Calculated properties

crystal  symmetry  system  theory  remark  result
CoB₂PbO₆  No. 148  -  DFT-PBEsol  doubtful: the run may have ended in a false, metastable or unconverged electronic or spin state  highest spin magnetic moment among all atomic sites 2.613 μ_B
CrFe₅Tl₂  No. 139  -  PET-OMat-S (machine-learned potential)  without LO-TO splitting  maximum zone-center phonon frequency (no LO-TO splitting) 260 cm-1
C₁₂H₁₁Cl₃CoN₆  No. 2  -  RS-DDH  -  net magnetic moment μ 0.09 μ_B/atom
HfWO5  C2/m  +1% uniaxial strain along [001], other dimensions held  AM05  doubtful  m_e* 1.31 m_e
GeClBr  No. 12  external pressure of 6 GPa  rev-vdW-DF2  -  directionally averaged hole effective mass (harmonic mean) 0.608 m_e
RhAgPtNiAl₄  No. 47  -  PET-OMat-S (machine-learned potential)  -  bulk elastic modulus 151 GPa
BaSrCa₂As₂O  No. 107  -  DFT-r2SCAN  -  second-order elastic constant C33 86.77 GPa; second-order elastic constant C44 30.18 GPa; polycrystalline Poisson's ratio ν (Hill average) 0.214; v_L (polycrystal) 4.860 km/s; transverse elastic wave velocity in the polycrystal 2.930 km/s; Debye temperature from elastic constants 326.0 K
CaPb2Zr3O9  Cmmm  at 4.5 GPa  SCAN  -  calculated bandgap energy 3.32 eV